Simulation summary

RaOs₂O₆ (radium osmium oxide) (P4/m); r2SCAN meta-GGA (remark: the magnetic order is undecided); net moment: 0.0 μB/atom
Ca2NiSi2 (C2/m), no spin; r2SCAN meta-GGA; volume: 20 Å³/atom
Li₂SiF₆ (lithium fluorosilicate) (R3); r2SCAN meta-GGA; net moment: 0.0 μB/atom
NOCl (nitrogen oxychloride) (Pnma); HSE06+D3; theoretical least direct gap: 3.59 eV; density: 1.79 g/cm³; energy above competing phases: 167 meV/atom